transition-state theory on optB88-vdW//r²SCAN+rVV10 run on bare TiN(100), tricarbonyl(2,3-dimethylbutadiene)ruthenium adsorbed on a full inhibitor layer of trimethoxy(propyl)silane (bound by Si(nPr)(OMe)3 → SiC5H13O2* + CH3O*; 1.7 per nm²), 1.78 nm² cell, gas at 10 Pa (remark: not checked against measurements; its electronic state is in doubt; with estimated vibrations) finished: log10 of the equilibrium fractional coverage by the intact molecule, ignoring reactions (250 °C) = -8.4
transition-state theory on optB88-vdW//r²SCAN+rVV10 run on amorphous SiO2 with 4.1 OH per nm², bis(cyclopentadienyl)dimethylhafnium adsorbed on a full inhibitor layer of acetic acid (bound by AcOH + OH* → C2H3O2* + H2O; 3.4 per nm²), 1.45 nm² cell, gas at 10 Pa (remark: not checked against measurements; one patch of a glass that a learned potential made; the slab has a lower form; with estimated vibrations) finished: log10 of the equilibrium fractional coverage by the intact molecule, ignoring reactions (250 °C) = -5.0
transition-state theory on r²SCAN+rVV10 run on bare W(110) slab, HfCl4 adsorbed on a full inhibitor layer of butanethiol (bound by BuSH → C4H9* + S* + ½ H2; 2.7 per nm²), less one molecule per cell,, 1.48 nm² surface unit cell, gas-phase pressure of 10 Pa (remark: not checked against measurements; with estimated vibrations) finished: log10 of the equilibrium fractional coverage by the intact molecule, ignoring reactions (250 °C) = 0.0
transition-state theory on HSE06-D3(BJ)//r²SCAN+rVV10 run on amorphous Al₂O₃ with 7.2×10¹⁴ OH/cm², MoO2Cl2 adsorbed on a full inhibitor layer of acetylacetone (enol) (bound by Hacac + OH* → C5H7O2* + H2O; 3.6 per nm²), 1.11 nm² surface unit cell, gas-phase pressure of 10 Pa (remark: not checked against measurements; one patch of a glass that a learned potential made; the slab has a lower form; with estimated vibrations) finished: log10 of the equilibrium fractional coverage by the intact molecule, ignoring reactions (400 °C) = -9.9
transition-state theory on optB88-vdW//r²SCAN+rVV10 run on bare Mo(110) slab, MoO2Cl2 adsorbed on a full inhibitor layer of acetic acid (bound by AcOH → C2H3O* + O* + ½ H2; 3.9 per nm²), 1.54 nm² surface unit cell, gas-phase pressure of 10 Pa (remark: not checked against measurements; with estimated vibrations) finished: log10 of the equilibrium fractional coverage by the intact molecule, ignoring reactions (400 °C) = -0.8
transition-state theory on HSE06-D3(BJ)//r²SCAN+rVV10 run on β-Si₃N₄(0001) surface with OH and NH densities of 6.0 and 6.0 nm⁻², respectively, tetrakis(dimethylamido)hafnium adsorbed, 1.50 nm² surface unit cell, gas-phase pressure of 10 Pa (remark: not checked against measurements; the slab has a lower form) finished: log10 of the equilibrium fractional coverage by the intact molecule, ignoring reactions (250 °C) = -7.5
transition-state theory on optB88-vdW//r²SCAN+rVV10 run on bare Ru(0001), bis(ethylcyclopentadienyl)ruthenium adsorbed on a full inhibitor layer of benzenethiol (bound by PhSH → C6H5* + S* + ½ H2; 1.9 per nm²), less one molecule per cell,, 1.57 nm² cell, gas at 10 Pa (remark: not checked against measurements; the inhibitors move aside, over an unknown barrier; with estimated vibrations) finished: log10 of the equilibrium fractional coverage by the intact molecule, ignoring reactions (250 °C) = 0.0
transition-state theory on r²SCAN+rVV10 run on bare Cu(111), FC6H4NH2 adsorbed, 0.88 nm² cell, gas at 10 Pa finished: log10 of the equilibrium fractional coverage by the intact molecule, ignoring reactions (250 °C) = -2.8
transition-state theory on HSE06-D3(BJ)//r²SCAN+rVV10 run on amorphous Ta2O5 with 4.7 OH per nm², HfCl4 adsorbed on a full inhibitor layer of butanethiol (bound by BuSH + OH* → C4H9S* + H2O; 3.1 per nm²), 1.27 nm² cell, gas at 10 Pa (remark: not checked against measurements; one patch of a glass that a learned potential made; the slab has a lower form; with estimated vibrations) finished: log10 of the equilibrium fractional coverage by the intact molecule, ignoring reactions (250 °C) = 0.0
transition-state theory on optB88-vdW//r²SCAN+rVV10 run on amorphous HfO₂ with 6.7×10¹⁴ OH/cm², tetrakis(tert-butoxo)hafnium adsorbed on a full inhibitor layer of acetic acid (bound by AcOH + OH* → C2H3O2* + H2O; 6.7 per nm²), less one molecule per cell,, 1.19 nm² surface unit cell, gas-phase pressure of 10 Pa (remark: not checked against measurements; crowded by its periodic images; one patch of a glass that a learned potential made; with estimated vibrations) finished: log10 of the equilibrium fractional coverage by the intact molecule, ignoring reactions (250 °C) = -5.1